Calculated properties

- InGaZnO4 (amorphous, low density, 5.24 g/cm³), O atom (bonded to 1 In and 2 Ga; 3.44 Å from the defect) at an O vacancy (charge 0; the missing O was bonded to 2 Ga and 1 Zn; nearest metals Zn at 1.5 Å, Ga at 1.5 Å, Ga at 2.6 Å, In at 3.3 Å and In at 3.8 Å): LAK on r²SCAN geometries (remark: such values missed their lab check; a learned potential made the glass; includes a lasting rearrangement of the glass) oxygen-17 quadrupolar coupling C_Q 2.85 MHz
- amorphous InGaZnO_x (In/Ga/Zn molar ratio 2/1/1), O atom (bonded to 1 In, 1 Ga and 2 Zn; to 1 In, 1 Ga and 1 Zn without the defect; 3.30 Å from the defect) at interstitial H (charge +1; as a hydroxyl; nearest metals Zn at 2.5 Å, Ga at 2.5 Å, In at 2.6 Å, Ga at 2.7 Å and In at 2.8 Å): r²SCAN (remark: such values missed their lab check; a learned potential made the glass) oxygen-17 quadrupolar coupling C_Q 4.09 MHz, EFG asymmetry parameter η 0.41
- amorphous oxide of Ga and Zn in the atomic ratio 1:1, O atom (bonded to 3 Ga; to 4 Ga without the defect; 3.29 Å from the defect) at an O vacancy (charge +2; the missing O was bonded to 1 Ga and 2 Zn; nearest metals Ga at 1.8 Å, Zn at 2.1 Å, Zn at 2.2 Å, Ga at 3.2 Å and Zn at 3.5 Å): r²SCAN (remark: such values missed their lab check; a learned potential made the glass) oxygen-17 quadrupolar coupling C_Q 4.55 MHz, EFG asymmetry parameter η 0.13
- amorphous In-Ga-Zn oxide (In:Ga:Zn = 1:3:2), O atom (bonded to 2 Ga and 1 Zn; 2.35 Å from the defect) at interstitial H (charge +1; as a hydroxyl; nearest metals Ga at 2.4 Å, Zn at 2.5 Å, Zn at 2.8 Å, Zn at 2.9 Å and Zn at 2.9 Å): r²SCAN (remark: such values missed their lab check; a learned potential made the glass) oxygen-17 quadrupolar coupling C_Q 4.31 MHz, EFG asymmetry parameter η 0.81
- amorphous oxide of Ga and Zn in the atomic ratio 2:1, O atom (bonded to 2 Ga; 2.78 Å from the defect) at an O vacancy holding one H (charge +1; as H on metal; the missing O was bonded to 3 Ga; nearest metals Ga at 1.9 Å, Ga at 2.4 Å, Ga at 2.6 Å, Ga at 3.0 Å and Zn at 3.3 Å): LAK on r²SCAN geometries (remark: such values missed their lab check; a learned potential made the glass; includes a lasting rearrangement of the glass) oxygen-17 quadrupolar coupling C_Q -5.02 MHz
- amorphous Ga2O3, O atom (bonded to 3 Ga; 3.06 Å from the defect) at an O vacancy holding two H (charge 0; as two H on metals; the missing O was bonded to 4 Ga; nearest metals Ga at 1.8 Å, Ga at 2.1 Å, Ga at 2.2 Å, Ga at 2.3 Å and Ga at 3.2 Å): r²SCAN (remark: such values missed their lab check; a learned potential made the glass) oxygen-17 quadrupolar coupling C_Q 5.15 MHz, EFG asymmetry parameter η 0.22
- amorphous oxide of Ga and Zn in the atomic ratio 1:2, O atom (bonded to 1 Ga and 2 Zn; 3.29 Å from the defect) at an O vacancy holding one H (charge -1; as H on metal; the missing O was bonded to 4 Zn; nearest metals Zn at 1.6 Å, Zn at 1.8 Å, Zn at 1.9 Å, Zn at 2.1 Å and Zn at 2.9 Å): LAK on r²SCAN geometries (remark: such values missed their lab check; a learned potential made the glass; it may ionize in a larger cell; metals trap two of the electrons, and in HSE06 such forms are almost never as stable as charge +1) oxygen-17 quadrupolar coupling C_Q -5.48 MHz
- amorphous oxide of In and Ga in the atomic ratio 1:2, O atom (bonded to 3 Ga at 1.83 to 2.02 Å), pristine, quenched model 2: HSE06 on r²SCAN geometries (remark: such values missed their lab check; a learned potential made the glass) oxygen-17 quadrupolar coupling C_Q -6.17 MHz
- amorphous InGaZnO_x (In/Ga/Zn molar ratio 10/1/1), O atom (bonded to 3 In and 1 Zn at 2.08 to 2.21 Å), pristine, quenched model 4: HSE06 on r²SCAN geometries (remark: such values missed their lab check; a learned potential made the glass) oxygen-17 quadrupolar coupling C_Q 2.93 MHz
- amorphous oxide of In and Ga in the atomic ratio 3:1, O atom (bonded to 2 In and 1 Ga at 1.82 to 2.19 Å), pristine, quenched model 3: HSE06 on r²SCAN geometries (remark: such values missed their lab check; a learned potential made the glass) oxygen-17 quadrupolar coupling C_Q 5.26 MHz
- amorphous-phase In2O3, O atom (bonded to 4 In at 2.12 to 2.40 Å), pristine, quenched model 4: r²SCAN (remark: such values missed their lab check; a learned potential made the glass) oxygen-17 quadrupolar coupling C_Q 3.49 MHz, EFG asymmetry parameter η 0.74
- amorphous InGaZnO_x (In/Ga/Zn molar ratio 3/2/1), O atom (bonded to 1 In, 1 Ga and 1 Zn at 1.80 to 2.11 Å) (the lower in coupling of 2 such), pristine, quenched model 2: r²SCAN with semicore states (remark: such values missed their lab check; a learned potential made the glass) oxygen-17 quadrupolar coupling C_Q -3.61 MHz
- amorphous In-Ga-Zn oxide (In:Ga:Zn = 1:1:4), O atom (bonded to 4 Zn; 2.86 Å from the defect) at an O vacancy holding one H (charge -1; as H on metal; the missing O was bonded to 1 In, 1 Ga and 2 Zn; nearest metals Zn at 1.6 Å, In at 1.6 Å, Zn at 2.1 Å, Zn at 2.4 Å and Ga at 2.9 Å): HSE06 on r²SCAN geometries (remark: such values missed their lab check; a learned potential made the glass; it may ionize in a larger cell; metals trap two of the electrons, and in HSE06 such forms are almost never as stable as charge +1) oxygen-17 quadrupolar coupling C_Q -2.57 MHz
- amorphous InGaZnO_x (In/Ga/Zn molar ratio 5/1/3), O atom (bonded to 3 In and 1 Zn; 3.24 Å from the defect) at interstitial H (charge -1; as a hydroxyl; nearest metals In at 2.5 Å, In at 2.6 Å, In at 2.6 Å, In at 2.7 Å and Zn at 3.4 Å): HSE06 on r²SCAN geometries (remark: such values missed their lab check; a learned potential made the glass; it may ionize in a larger cell; metals trap two of the electrons, and in HSE06 such forms are almost never as stable as charge +1; includes a lasting rearrangement of the glass) oxygen-17 quadrupolar coupling C_Q -2.41 MHz
- amorphous oxide of In and Zn in the atomic ratio 2:1, O atom (bonded to 3 In and 1 Zn; 3.56 Å from the defect) at interstitial H (charge -1; as a hydroxyl; nearest metals In at 2.6 Å, Zn at 2.7 Å, In at 2.7 Å, In at 2.7 Å and Zn at 2.8 Å): LAK on r²SCAN geometries (remark: such values missed their lab check; a learned potential made the glass; it may ionize in a larger cell; metals trap two of the electrons, and in HSE06 such forms are almost never as stable as charge +1) oxygen-17 quadrupolar coupling C_Q -1.69 MHz
- amorphous InGaZnO_x (In/Ga/Zn molar ratio 4/1/1), O atom (bonded to 3 In; 3.07 Å from the defect) at an O vacancy (charge 0; the missing O was bonded to 3 In and 1 Zn; nearest metals Zn at 1.9 Å, In at 2.0 Å, In at 2.1 Å, In at 2.3 Å and In at 3.7 Å): HSE06 on r²SCAN geometries (remark: such values missed their lab check; a learned potential made the glass; it may ionize in a larger cell; the sign means little, as η is near 1) oxygen-17 quadrupolar coupling C_Q 2.48 MHz
- amorphous In-Ga oxide (In:Ga = 1:5), O atom (bonded to 1 In and 2 Ga at 1.84 to 2.10 Å) (the lower in coupling of 2 such), defect-free, quenched sample 2: r²SCAN with semicore states (remark: such values missed their lab check; a learned potential made the glass) oxygen-17 quadrupolar coupling C_Q 3.01 MHz
- amorphous InGaZnO_x (In/Ga/Zn molar ratio 2/2/1), O atom (of a hydroxyl; neighbours Zn at 2.01 Å (which has 4 O), In at 2.14 Å (6 O), In at 2.54 Å (6 O); H at 0.981 Å; 0.98 Å from the defect) at interstitial H (charge -1; as a hydroxyl; nearest metals Zn at 2.5 Å, In at 2.7 Å, Zn at 2.7 Å, In at 3.0 Å and Ga at 3.1 Å): r²SCAN (remark: such values missed their lab check; a learned potential made the glass; metals trap two of the electrons, and in HSE06 such forms are almost never as stable as charge +1) oxygen-17 quadrupolar coupling C_Q -5.76 MHz, EFG asymmetry parameter η 0.43
- amorphous InGaZnO_x (In/Ga/Zn molar ratio 1/1/2), O atom (bonded to 1 In, 1 Ga and 1 Zn; 3.05 Å from the defect) at an O vacancy (charge 0; the missing O was bonded to 2 Ga and 1 Zn; nearest metals Ga at 1.6 Å, Ga at 1.6 Å, Zn at 2.4 Å, Zn at 3.2 Å and Zn at 3.6 Å): LAK on r²SCAN geometries (remark: such values missed their lab check; a learned potential made the glass) oxygen-17 quadrupolar coupling C_Q 4.97 MHz
- amorphous InGaZnO_x (In/Ga/Zn molar ratio 1/2/1), O atom (bonded to 1 In and 3 Ga at 1.84 to 2.39 Å), pristine, quenched model 3: HSE06 on r²SCAN geometries (remark: such values missed their lab check; a learned potential made the glass) oxygen-17 quadrupolar coupling C_Q 3.12 MHz
- amorphous InGaZnO_x (In/Ga/Zn molar ratio 3/1/1), O atom (bonded to 2 In and 1 Ga at 1.84 to 2.11 Å), pristine, quenched model 3: r²SCAN with semicore states (remark: such values missed their lab check; a learned potential made the glass) oxygen-17 quadrupolar coupling C_Q 4.41 MHz
- amorphous oxide of In and Ga in the atomic ratio 1:1, O atom (bonded to 1 In and 2 Ga; 1.98 Å from the defect) at an O vacancy (charge +2; the missing O was bonded to 2 In and 1 Ga; nearest metals In at 2.1 Å, In at 2.7 Å, Ga at 3.0 Å, Ga at 3.1 Å and Ga at 3.2 Å): HSE06 on r²SCAN geometries (remark: such values missed their lab check; a learned potential made the glass; includes a lasting rearrangement of the glass) oxygen-17 quadrupolar coupling C_Q -5.66 MHz
- amorphous In-Zn oxide (In:Zn = 1:1), O atom (bonded to 2 In and 1 Zn at 2.07 to 2.27 Å), defect-free, quenched sample 3: r²SCAN (remark: such values missed their lab check; a learned potential made the glass; the sign means little, as η is near 1) oxygen-17 quadrupolar coupling C_Q -3.65 MHz, EFG asymmetry parameter η 0.99
- amorphous InGaZnO_x (In/Ga/Zn molar ratio 5/1/6), O atom (bonded to 2 Ga and 1 Zn at 1.83 to 1.95 Å), pristine, quenched model 2: HSE06 on r²SCAN geometries (remark: such values missed their lab check; a learned potential made the glass) oxygen-17 quadrupolar coupling C_Q 5.05 MHz
- amorphous InGaZnO_x (In/Ga/Zn molar ratio 4/2/3), O atom (bonded to 2 In, 1 Ga and 1 Zn at 1.88 to 2.24 Å), pristine, quenched model 6: HSE06 on r²SCAN geometries (remark: such values missed their lab check; a learned potential made the glass) oxygen-17 quadrupolar coupling C_Q 2.66 MHz
- amorphous InGaZnO_x (In/Ga/Zn molar ratio 2/1/2), O atom (bonded to 1 Ga and 2 Zn; to 1 Ga and 3 Zn without the defect; 3.24 Å from the defect) at interstitial H (charge -1; as H on metal; nearest metals Zn at 1.6 Å, In at 2.1 Å, Zn at 2.5 Å, Ga at 2.5 Å and Zn at 3.2 Å): r²SCAN (remark: such values missed their lab check; a learned potential made the glass; usually not the lowest form at this charge; includes a lasting rearrangement of the glass) oxygen-17 quadrupolar coupling C_Q 4.13 MHz, EFG asymmetry parameter η 0.55
- amorphous InGaZnO_x (In/Ga/Zn molar ratio 3/1/2), O atom (bonded to 4 In; 2.85 Å from the defect) at an O vacancy holding one H (charge +1; as H on metal; the missing O was bonded to 2 In, 1 Ga and 1 Zn; nearest metals Zn at 2.0 Å, In at 2.1 Å, Ga at 2.3 Å, In at 2.5 Å and Zn at 3.2 Å): HSE06 on r²SCAN geometries (remark: such values missed their lab check; a learned potential made the glass; the sign means little, as η is near 1) oxygen-17 quadrupolar coupling C_Q 2.84 MHz
- amorphous In-Zn oxide (In:Zn = 1:2), O atom (bonded to 3 In and 1 Zn; 2.97 Å from the defect) at interstitial H (charge +1; as a hydroxyl; nearest metals Zn at 2.5 Å, In at 2.5 Å, In at 2.7 Å, In at 2.7 Å and In at 2.8 Å): LAK on r²SCAN geometries (remark: such values missed their lab check; a learned potential made the glass) oxygen-17 quadrupolar coupling C_Q 2.42 MHz
- amorphous In-Ga-Zn oxide (In:Ga:Zn = 2:3:1), O atom (bonded to 2 In and 1 Zn at 1.86 to 2.14 Å), defect-free, quenched sample 2: r²SCAN (remark: such values missed their lab check; a learned potential made the glass) oxygen-17 quadrupolar coupling C_Q 3.57 MHz, EFG asymmetry parameter η 0.65